DFT results

crystal	symmetry	case	theory	remark	result
α-quartz SiO2	#154	Ga atom occupying a Si lattice site complexed with a P atom occupying a Si lattice site, charge -1, spin 1/2, about C1 symmetry, nucleus: O with 1 Si at 1.61 Å and 1 P at 1.70 Å, 1.7 Å from the atom with the most spin	PBEsol on HSE06 geometries	this charge is never the stable one	isotropic hyperfine interaction with the oxygen-17 nucleus -150 MHz; ¹⁷O dipolar hyperfine coupling T (A∥ = a_iso + 2T) -26.1 MHz; electric quadrupole interaction constant eQV_zz/h of O-17 -5.57 MHz; spin-up minus spin-down electron count in the atom's Voronoi cell 0.172 electrons
baddeleyite-type HfO2	-	Cu atom occupying a Hf lattice site, charge 0, spin 1/2, about C1 symmetry, nucleus: O with 3 Hf at 2.07 to 2.15 Å, 2.66 Å from the atom with the most spin	r2SCAN on HSE06 geometries	a lower, rearranged state exists; in a test radical the isotropic part was over 25% off the all-electron value	isotropic hyperfine interaction with the oxygen-17 nucleus -6.63 MHz; ¹⁷O dipolar hyperfine coupling T (A∥ = a_iso + 2T) -5.94 MHz